According to HSE, the AlLaO3 (121) surface (Imma, No. 74) (outermost layer 2 O, subsurface O, from the bulk band edges) has an electron affinity of 2.33 eV.
At the r2SCAN+rVV10 level, the AuLaSrTe2S (130) surface (Cmcm, No. 63) (outermost layer Au, subsurface S, from the bulk band edges) shows an electron affinity of 3.43 eV.
According to r²SCAN, the NaRbO (100) surface (P4/nmm, No. 129) (outermost layer NaRbO, subsurface NaRbO, from the bulk band edges) has an electron affinity of -0.20 eV.
At the HSE level, the tetragonal TiZn2O4 (110) surface (outermost layer half a layer of Zn, subsurface O, from the bulk band edges) shows an electron affinity of 3.09 eV.
At the HSE level, the (010) surface of AgVTeO5 (P21/c) (ending in Ag (out of AgO) over O (out of AgO), O, V, O, Te, O and O, from the bulk band edges) shows an electron affinity of 3.35 eV.
According to r²SCAN, the Sr5BaO6 (131) surface (C2/m, No. 12) (outermost layer Sr5BaO6, subsurface Sr5BaO6, from the bulk band edges) has an electron affinity of 0.35 eV.
At the r²SCAN level, the SnSr2S5 (100) surface (P2_12_12, No. 18) (outermost layer half a layer of Sr2S2, subsurface S, from the bulk band edges) shows an electron affinity of 3.29 eV.
At the HSE level, the ordered AgIn0.5Ga0.5Se2 (110) surface (I-4, No. 82) (outermost layer AgGaSe2, subsurface Se, from the bulk band edges) shows an electron affinity of 4.85 eV.